crystal	symmetry	case	theory	remark	result
intermetallic WAl$_{12}$	Im$\bar{3}$	Zr replacing Al (ZrAl), 1 in 24	rev-vdW-DF2	doubtful: it includes the strain energy of another functional's geometry	energy of substitution -0.01 eV
molybdenum carbide (Mo$_{2}$C)	P$\bar{3}$1m	(10$\bar{1}$0) facet, 4.5 Å film	r2SCAN	-	electronic density of states near the Fermi level (within about 0.2 eV) 0.929 states/eV per atom
intermetallic MgSn$_{2}$	R32	Zn replacing Mg (ZnMg), 1 in 8	r2SCAN	doubtful: it includes the strain energy of another functional's geometry	energy of substitution 0.60 eV
cadmium zinc sulfide (CdZn$_{3}$S$_{4}$)	Cm	neutral S vacancy defect (VS) (site 1 of 4), 32-atom cell, from the pure elements	MACE-MPA-0+D3(BJ) (machine-learned potential)	-	formation energy E$_{f}$ 3.49 eV
ilmenite-type SnTiO3	R-3	sheet, 1 layer	MS2	doubtful: it includes the strain energy of another functional's geometry	formation energy per atom -2.49 eV atom⁻¹
SnSi$_{3}$C	R3m	neutral Si vacancy defect (VSi) (site 6 of 6), 40-atom cell	r2SCAN	-	electronic density of states near the Fermi level (within about 0.4 eV) 0.135 states/eV per atom
CdHg$_{4}$SSe$_{4}$ (100) surface	I$\bar{4}$m2	4.3 Å film	LDA	-	EA 4.37 eV
titanium gallium nitride (Ti$_{2}$GaN)	P6$_{3}$/mmc	Ni replacing Ga (NiGa), 1 in 8	PET-OMat-S (machine-learned potential)	-	energy of substitution 1.05 eV
NaLiMnI$_{2}$Br$_{2}$	C2	-	PBEsol	doubtful: two programs disagree under PBEsol	electron effective mass 6.92 m0
AgCu2	P-3m1	(11-20) surface, 6.7 Å film	SG4	-	surface formation energy 1.43 J m⁻²
Cs$_{2}$AsTe$_{3}$	P2$_{1}$/c	neutral interstitial Cs (Cs$_{\mathrm{i}}$), 24-atom cell	r2SCAN	-	maximum displacement of a host atom from its unrelaxed position 1.166 Å
TaGe2	P3212	Co substituting for Ge, 1 in 18	PBEsol	-	electronic density of states near the Fermi level (within about 0.4 eV) 0.406 states/eV per atom; spin polarisation in the vicinity of the Fermi level -8.77 %; total spin moment per cell 0.639 μB; maximum local spin moment 0.566 μB